bare amorphous InGaZnO4 substrate, surface Zn atom (bonded to 3 O, and to F of the adsorbate; 1.6 Å below the adsorbate-free surface's top heavy atom) beside intact adsorbed WF6, 0.86 nm⁻² coverage / r2SCAN ΔSCF on r2SCAN+rVV10 geometries (remark: its lab check passed, but had no case like this; one small patch, and a learned potential made the glass; partly dissociated, with a bond stretched by over 18%; a bond of the surface opens) / Zn 2p3/2 binding energy shift relative to the substrate peak 0.47 eV / initial-state term of ΔE_B(Zn 2p3/2) relative to the substrate line 0.05 eV / relaxation contribution to the Zn 2p3/2 chemical shift with respect to the substrate peak 0.42 eV